Simulation summary

rev-vdW-DF2 predicts that adsorbed CH2C(O)CHCCHC on Ru(0001) has a shortest bond from adsorbate C to surface Ru of 2.00 Å, a shortest bond from adsorbate O to surface Ru of 2.03 Å, a longest C-C bond length within the adsorbate of 1.46 Å and a C-O bond length within the adsorbate of 1.32 Å. rev-vdW-DF2 gives CH$_3$ adsorbed at the Ru/Si-terminated (110) face of CsCl-type RuSi a shortest bond from adsorbate C to surface Ru of 2.20 Å and a C-H bond length within the adsorbate of 1.10 Å. rev-vdW-DF2 predicts that tricarbonyl(2,3-dimethylbutadiene)ruthenium adsorbed on bare RuAl(110) (adsorbed as the whole molecule, 1.00 per square nanometre) (remark: at best metastable, as a reacted form is lower in r2SCAN+rVV10) has a shortest bond from adsorbate C to surface Ru of 1.98 Å.